With hybrid DFT (HSE06), we obtain for a neutral vacancy on the O sublattice in B₂Eu₃O₆ (R-3c) (44-atom supercell) a calculated largest eigenvalue gap in the neighborhood of the Fermi level of 2.233 eV, a calculated electronic gap between occupied and empty levels of 2.233 eV, a M_tot per cell of 84 Bohr magnetons and a largest local magnetic moment (spin contribution) of 6.846 Bohr magnetons. With r2SCAN+D3(BJ)-ATM, we obtain for C replacing N (site 2 of 8) in InN₂Sc (R3m) (1 out of 24) a calculated largest eigenvalue gap in the neighborhood of the Fermi level of 0.973 eV and a calculated electronic gap between occupied and empty levels of 0.000 eV.